rhombohedral MgHg2ZnS4 (R3m, No. 160) | DFT (r2SCAN) | formation energy from the elements: -0.8 eV/atom
rhombohedral ordered Cs1.5Li1.5P (R-3m, No. 166), lattice fixed to that of Cs3Li3As2 | GW (G₀W₀@PBEsol) | calculated band gap E_g: 1.9 eV
rhombohedral BaPdHgIn (R3m, No. 160) | DFT (LDA) | density of electronic states g(E) within roughly 0.2 eV on either side of the Fermi level: 0.534 states/eV per atom | Fermi-surface average of v_F: 5.113 10⁵ m/s
β-gallium sesquioxide (C2/m, No. 12) | hybrid DFT (HSE06) | calculated lowest direct bandgap: 4.180 eV; vs observed: smallest direct gap 4.76 eV (β, monoclinic)
trigonal Rh3Ge2 (P-3m1, No. 164) | PET-MAD-S 1.6 (machine-learned potential) | bulk modulus B: 183 GPa
MgAg2Cu (I4/mmm), +2.4% biaxial strain in the (110) plane | DFT (LDA) | V/N: 15 A^3/atom
monoclinic OsSbS (P2_1/c, No. 14) | WC | calculated band gap E_g: 1.2 eV; vs observed: band gap 1.2 eV (thermal gap, from data above 700 K, resistivity vs temperature)
SrIn5 (F-43m) | DFT-PBEsol (remark: doubtful) | λ_ep: 1.801 | electronic mean free path ℓ at 300 K: 2.493 nm